Compound  Symmetry  Method  Cell volume per atom [A^3/atom]
SnCuPt$_{3}$  C2/c, #15  r²SCAN  15.6
CmIr2  Fd-3m  r²SCAN  18.2
Al$_{5}$Ca$_{3}$  Cmcm, #63  r²SCAN  24.0
In6Te7  P21/m  r2SCAN+rVV10  31.2
Au$_{3}$Zr$_{2}$  P4/nmm, #129  r²SCAN  19.2
Ga$_{7}$In$_{2}$  P-31m, #162  r²SCAN  20.5
TcAg$_{3}$Br$_{7}$  Cm, #8  r2SCAN+rVV10  28.2
C22H32F12N8P2Pd  P-1  r2SCAN+rVV10  9.0
NpCoKS$_{3}$  P2$_{1}$/m, #11  r²SCAN  25.2
Ti$_{2}$ScO$_{5}$  Cc, #9  r2SCAN+U  11.3
LaPdCuGa2  I-4m2  r²SCAN  19.1
Ca$_{7}$H$_{12}$I$_{2}$  P-6, #174  r²SCAN  14.6